formula, symmetry, system, method, remark, result
GaF3(01-12) with one added GaF3 unit, -, "reaction Ga* + 3 F* + 2 CH3OH(g) → GaF(OCH3)2(g) + 2 HF(g) at the added Ga atom (originally bonded to 6 F), 2.01 nm² cell", r2SCAN+rVV10, this method missed its lab check on which materials etch, overall reaction energy per atom removed 3.47 eV
amorphous Si₃N₄ slab bearing 4.3 NH₂ and 4.3 NH per square nanometer of surface, -, "etch step (*N)2(*NH)Si(NH2) + HF(g) → (*N)2(*NH)SiF + NH3(g) (HF replacing NH2), Si site with initial Si-N bond lengths of 1.71, 1.71, 1.81 and 1.85 Å, cleavage of the 1.71 Å bond, 1.16 nm² surface cell", transition-state theory on HSE06-D3(BJ)//r2SCAN+rVV10, "r2SCAN+rVV10 missed its lab check on barriers; a proton is already shared or passed in the adsorbed state; its edge-sharing tetrahedra may be unusually reactive; one patch of a glass that a learned potential made; one site of one small amorphous model; other bonds change too; the surface is metastable, as it has a lower form", "log10 of the rate constant of crossing the barrier in s⁻¹ (from the adsorbed state, 25 °C) -6.0; log10 of the rate constant of crossing the barrier in s⁻¹ (from the adsorbed state, 250 °C) 2.1; log10 of the rate constant of crossing the barrier in s⁻¹ (from the adsorbed state, 600 °C) 6.4"
GaN, -, "nitrogen-site phosphorus paired with a gallium self-interstitial, μ_tot(q = +3) = 0 μB, μ_tot(q = +2) = 1 μB, q = +3 in a metastable atomic configuration", HSE06, one charge is never the lowest (negative U); such energies were too low in their lab check, vertical emission energy if radiative (electron capture at charge +3) 0.64 eV; vertical photoionization energy (electron release from charge +2) 2.21 eV; vertical emission energy if radiative (hole capture at charge +2) 1.00 eV; vertical photoionization energy (hole release from charge +3) 2.57 eV
TaN, P-6m2, "interstitial bromine, lowest-energy site, kick-out configuration with Br on the N site, Br coordinated by 6 N and 6 Ta, host N displaced from lattice sites, Br from HBr releasing H₂", r2SCAN+rVV10 on rescaled r2SCAN geometries, "not checked against measurements; the small cell strains the interstitial, raising its energy", solution energy (without zero-point energy) 12.23 eV; solution energy (with zero-point energy from r2SCAN) 12.26 eV